Calculated properties

| Compound | Space group | System | Method | Remark | Result | experiment |
|---|---|---|---|---|---|---|
| MoTa2N3 | P-62m | - | HSE06 | doubtful: it includes the strain energy of another functional's geometry | enthalpy of formation -0.95 eV per atom | - |
| HgCd2O3 | Cm | neutral cadmium self-interstitial, 30-atom cell | PBEsol | - | calculated maximum gap around the Fermi energy 0.630 eV; calculated gap between the highest occupied and lowest unoccupied levels 0.630 eV | - |
| PtIr7 | Fm-3m | neutral antisite iridium on the platinum sublattice, 32-atom cell | LDA | - | DOS near EF (about ±0.4 eV) 0.995 states/eV per atom | - |
| Au2Ta3 | I4/mmm | neutral vacant tantalum site (next to 2 Au and 12 Ta), 25-atom cell, Ta-rich | r2SCAN+SOC | - | formation energy E_f 3.26 eV | - |
| In4Al2PAs5 | P1 | - | PET-OMAD-S+D3(BJ) (machine-learned potential) | - | bulk modulus B0 64 GPa | - |
| Sc5Ge3 | P63/mcm | - | r²SCAN | - | DOS near EF (about ±0.4 eV) 0.577 states/eV per atom | - |
| Fe3B7O13Cl | R3c | neutral B vacancy (site 3 of 3), 48-atom cell, from the pure elements | r²SCAN | doubtful | formation energy E_f 5.54 eV | - |
| Al6Ga2Co | Immm | - | HSE06 | - | DOS near EF (about ±0.2 eV) 0.197 states/eV per atom | - |
| HfZrTaS6 | Cm | sheet, 2 layers | r2SCAN+D3(BJ) | - | cleavage energy Ecl 0.39 J m⁻² | - |
| wurtzite-stannite SnHgAg2Se4 | - | iron dopant on a silver site, 1 in 8 | PBEsol | doubtful: the moment doesn't fit the electron count, so bands are partly filled on this k-mesh | net spin magnetic moment per cell 3.25 Bohr magnetons; maximum local spin moment 2.869 Bohr magnetons | - |
| Cu2TiTe3 | - | I substituting for Te (next to 3 Cu and 2 Ti) in a sheet, 8.33% I | r2SCAN-L | - | DOS near EF (about ±0.4 eV) 0.480 states/eV per atom | - |
| ZrTiO4 | I41md | neutral Zr vacancy, 36-atom cell, from the pure elements | r²SCAN | - | formation energy E_f 17.59 eV | - |
| HfCoFeSi2 | I-4m2 | neutral vacant iron site, 25-atom cell, from the pure elements | r2SCAN+rVV10 | - | formation energy E_f 0.68 eV | - |
| PdTlF3 | Pm-3m | neutral vacant fluorine site, 40-atom cell, from the pure elements | PBEsol | - | formation energy E_f 2.91 eV | - |
| Sn2InAg5 | I4/mmm | silicon dopant on an indium site, 1 in 4 | PBEsol | - | DOS near EF (about ±0.4 eV) 0.316 states/eV per atom | - |
| Sc4Pd2NiZn | R-3m | Cd substituting for Zn, 1 in 4 | PBEsol | - | DOS near EF (about ±0.4 eV) 0.747 states/eV per atom | - |
| Rh2FeHf3 | P4/mmm | gold dopant on a rhodium site, 1 in 8 | PBEsol | - | lattice constant a 3.190 Å; lattice parameter c 9.705 Å; average of the 8 shortest interatomic distances from the doping site 2.834 Å; ΔV_atom/V_atom 1.114 % | - |
| Bi2SnBa2 | P4/mbm | - | HSE06 | doubtful | DOS near EF (about ±0.2 eV) 0.384 states/eV per atom | - |
| In2TeSe | R-3m | neutral vacant indium site, 28-atom cell, from the pure elements | rVV10 | doubtful: it includes the strain energy of another functional's geometry | formation energy E_f 0.18 eV | - |
| Ni4CaB | P6/mmm | carbon dopant on a boron site, 1 in 6 | r²SCAN | - | lattice constant a 4.999 Å; lattice parameter c 6.744 Å; average of the 6 shortest interatomic distances from the doping site 1.949 Å; ΔV_atom/V_atom -0.281 % | - |
| Al5Mo | P6322 | manganese dopant on a molybdenum site, 12.5% Mn | r²SCAN | - | lattice constant a 4.859 Å; lattice parameter c 8.806 Å; average of the 12 shortest interatomic distances from the doping site 2.736 Å; ΔV_atom/V_atom -0.854 % | - |
| Ag2ClF2 | Fddd | - | r²SCAN | - | lattice constant a 7.763 Å; b 9.013 Å; lattice parameter c 9.618 Å; crystallographic density Dx 5.709 g cm⁻³; nearest-neighbor distance averaged over all atoms 2.264 Å; closest atom–atom distance 2.212 Å | - |
| PdPtFeV | I-4m2 | - | PBEsol | doubtful | DOS near EF (about ±0.4 eV) 0.932 states/eV per atom; spin polarization near the Fermi level -56.40 %; maximum local spin moment 2.493 Bohr magnetons | - |
| Ga2GeO5 | Cmcm | (010) slab, 9.8 Å film | HSE06 | - | CBM depth below vacuum 4.94 eV | - |
| PtSSe | R-3m | sheet, 2 layers | rVV10 | - | cleavage energy Ecl 0.55 J m⁻² | - |
| IrAl3 | P63/mmc | Sb substituting for Ir, 5.56% Sb | PBEsol | - | DOS near EF (about ±0.4 eV) 0.254 states/eV per atom | - |
| Ag2CaSe2 | P-3m1 | - | HSE06 | - | calculated electronic band gap 1.50 eV | - |
| Ga2AuIrLa | P4/nmm | (100) slab, 8.6 Å film | HSE06 | - | electron work function 3.65 eV | - |
| Pt4In | - | (100) film, about 9 Å thick ({310} on the underlying cubic axes), with Ni for the outermost Pt | HSE06 | - | DOS near EF (about ±0.2 eV) 0.316 states/eV per atom; spin polarization near the Fermi level -3.42 %; maximum local spin moment 1.451 Bohr magnetons | - |
| Pd3TiPt4Si2Ge2 | I4mm | - | PET-OMat-S (machine-learned potential) | - | isotropic aggregate VS 1.749 km/s; Debye temperature ΘD from the average sound velocity 233.9 K | - |
| AuPt4Sc | F-43m | - | LDA | doubtful: it includes the strain energy of another functional's geometry | enthalpy of formation -0.54 eV per atom | - |
| α-vanadia | Pmmn | - | r2SCAN+D3(BJ) | - | calculated maximum gap around the Fermi energy 2.113 eV; calculated gap between the highest occupied and lowest unoccupied levels 2.113 eV | optical gap = 2.2 eV (orthorhombic, single crystal, optical absorption edge) |